First-principles data

| formula | symmetry | system | functional | remark | result | measured |
|---|---|---|---|---|---|---|
| ordered Ga0.6Al0.4P0.8Sb0.2 | #160 | - | r2SCAN | - | frequency of the lowest Γ-point optical mode (negative values denote imaginary frequencies) 44.69 cm-1; isotropic average of the lattice thermal conductivity tensor at 300 K 23.98 W/(m K); 300 K lattice thermal conductivity (LTC) transverse to the c axis 30.68 W/(m K); isotopically pure lattice thermal conductivity κ_pure at 300 K, averaged over x, y and z 24.50 W/(m K) | - |
| Nb2FeCa3O9 | #164 | - | MS0 | - | magnetization M 0.15 Bohr magnetons per atom | - |
| Ga2ZnPdY | #119 | - | MACE-MPA-0 (machine-learned potential) | - | frequency of the lowest Γ-point optical mode (negative values denote imaginary frequencies) 58.52 cm-1 | - |
| B2AsN | #115 | external pressure of 4 GPa | PBEsol | - | frequency of the lowest Γ-point optical mode (negative values denote imaginary frequencies) 306.6 cm-1 | - |
| ZrHf3CN3 | #221 | - | SG4 | - | N(E) within ~0.2 eV of EF 0.270 states/eV per atom | - |
| tetragonal germanium dioxide | - | - | r2SCAN | - | calculated VBM–CBM gap 2.51 eV | band gap 4.68 eV (rutile) |
| LaBrI2 | #11 | - | PET-OMat-S (machine-learned potential) | - | bulk modulus K 18 GPa | - |
| ordered In0.75Ga0.25P0.25Sb0.75 | #6 | - | r2SCAN | - | average volume per atom 31.1 Å^3/atom | - |
| K4Pt2S2TeSe | Cm | - | r2SCAN | without LO-TO splitting | highest optical phonon frequency at Γ 309 cm-1 | - |
| ordered Mg0.25Hg0.25Zn0.5Te | #8 | - | r2SCAN | - | reciprocal of the direction-averaged inverse hole effective mass 0.236 m_e | - |
| zinc blende cadmium oxide | - | external pressure of 3 GPa | r2SCAN | - | isotropic average of the lattice thermal conductivity tensor at 300 K 10.05 W/(m K); isotopically pure lattice thermal conductivity κ_pure at 300 K, averaged over x, y and z 10.31 W/(m K) | - |
| GaIn2Ru6Nb3 | #71 | - | PET-OMAD-S (machine-learned potential) | - | polycrystalline shear wave velocity 3.175 km s⁻¹; θD^el 425.5 K | - |